Crystal; Case; Method; Remark; E − E_Pca2_1 [meV per formula unit]
Pbca HfO2 doped with 3.12% Mg on the cation sublattice, with 1.56% charge-compensating plus 1.56% uncompensated vacancies on the O sublattice; no applied stress, one SQS realization with cell contents Hf31MgO62; HSE06 on r²SCAN+rVV10 geometries; not checked against measurements; -8.0